Computed values

GFN1-xTB (tight binding) run on Si2CGe (R3m), neutral Ge antisite on the Si site (next to 1 C), supercell size: 28 atoms finished: DOS within ~0.4 eV of EF = 0.139 states/eV per atom
PBEsol run on PdTeSe (P3m1) finished: DOS within ~0.4 eV of EF = 0.414 states/eV per atom
PBEsol run on NbTa2C3 (P-3m1), P atom occupying a C lattice site (next to 3 Nb and 3 Ta), 1 of 12 replaced finished: DOS within ~0.4 eV of EF = 0.337 states/eV per atom
r²SCAN run on theta-CuAl2 (I4/mcm), Pt atom occupying a Cu lattice site, with 25% platinum finished: DOS within ~0.4 eV of EF = 0.307 states/eV per atom
LDA run on CsCl-type rhodium aluminide, Ga atom occupying a Rh lattice site, 1 of 16 replaced finished: DOS within ~0.4 eV of EF = 0.375 states/eV per atom
PBE+D3(BJ) run on Ga2AsSb (R3m), Te atom occupying a Sb lattice site (site 2 of 2), 1 of 8 replaced (remark: doubtful) finished: DOS within ~0.4 eV of EF = 0.106 states/eV per atom
PW91 run on Hf2GaAl (Cmmm) finished: DOS within ~0.4 eV of EF = 0.692 states/eV per atom
PBEsol run on CuCdSe2 (R3m), Cl atom occupying a Se lattice site (next to 1 Cd and 3 Cu), with 7.14% chlorine finished: DOS within ~0.4 eV of EF = 0.525 states/eV per atom
r²SCAN run on TaNb3 (Fm-3m), neutral Ta vacancy, 32-atom cell finished: DOS within ~0.4 eV of EF = 1.185 states/eV per atom
PBE run on ruthenium (Ru) (Fm-3m), substitutional Co dopant, 1 of 27 replaced finished: DOS within ~0.4 eV of EF = 1.044 states/eV per atom
PBE run on BaHfSbBi (R3m) finished: DOS within ~0.4 eV of EF = 0.298 states/eV per atom
PBEsol run on Nb2Hf3CN4 (R-3m), neutral Nb antisite on the Hf site (site 2 of 2), supercell size: 40 atoms finished: DOS within ~0.4 eV of EF = 0.341 states/eV per atom
LDA run on tin ditelluride (SnTe2) (I4_1/amd), neutral Te-site vacancy, supercell size: 24 atoms finished: DOS within ~0.4 eV of EF = 0.525 states/eV per atom
PBEsol run on Al3Ga3N5P (P3m1) finished: DOS within ~0.4 eV of EF = 0.067 states/eV per atom
PBEsol run on Hf2CN (R-3m), neutral N antisite on the C site, supercell size: 28 atoms finished: DOS within ~0.4 eV of EF = 0.218 states/eV per atom
SCAN run on Ga3Co (P4_2/mnm) finished: DOS within ~0.4 eV of EF = 0.321 states/eV per atom
PBEsol run on TaNb2Al9 (Immm) finished: DOS within ~0.4 eV of EF = 0.179 states/eV per atom
PBEsol run on HfTiCN (R3m), neutral H interstitial defect, supercell size: 28 atoms finished: DOS within ~0.4 eV of EF = 0.286 states/eV per atom
r²SCAN run on Nb3TaN4 (Imm2), neutral N-site vacancy (next to 5 Nb and 1 Ta), supercell size: 32 atoms finished: DOS within ~0.4 eV of EF = 0.282 states/eV per atom
PBE run on WC-type tantalum carbide (P-6m2), O atom occupying a C lattice site, 1 of 18 replaced finished: DOS within ~0.4 eV of EF = 0.689 states/eV per atom
MS2 run on SnGe (P3m1) finished: DOS within ~0.4 eV of EF = 0.115 states/eV per atom
r²SCAN run on Al2Zn3Pt3 (Pm), neutral Zn-site vacancy (next to 3 Al, 6 Pt and 4 Zn), supercell size: 32 atoms finished: DOS within ~0.4 eV of EF = 0.294 states/eV per atom
LDA run on PbYPS (P4/mmm), neutral S antisite on the P site, supercell size: 32 atoms finished: DOS within ~0.4 eV of EF = 0.123 states/eV per atom
r²SCAN+D3(BJ) run on 3R-niobium disulfide, Sb atom occupying a Nb lattice site, with 25% antimony finished: DOS within ~0.4 eV of EF = 0.392 states/eV per atom